Simulation summary

Ta2VC3 in Immm, (001) surface, 9.2 Å film
functional: GGA-PBEsol
N(E) within ~0.2 eV of EF: 0.562 states/eV per atom

K5Ba2Sb3 in I4/mmm, (100) surface, 5.8 Å film
functional: r²SCAN+D3(BJ)-ATM
remark: doubtful: it includes the strain energy of another functional's geometry
E_surf: 0.32 J/m^2

Ru(0001) slab, 8.6 Å thick layer
functional: GGA-PBEsol
N(E) within ~0.2 eV of EF: 1.182 states/eV per atom

TiSi in Cmmm, neutral Si-on-Ti antisite, 32-atom cell, Si-rich
functional: GGA-PBE
ΔEf: 0.24 eV